According to DFT-PBEsol, lithium diffusion along the Σ5 (310)[001] symmetric tilt grain boundary in fcc rhodium (remark: the same calculation in r2SCAN missed its lab check) has a Li–V pair migration energy along [001] (Rh sites) of 1.18 eV and a Li–V pair migration energy along [1-30] (Rh sites) of 1.21 eV.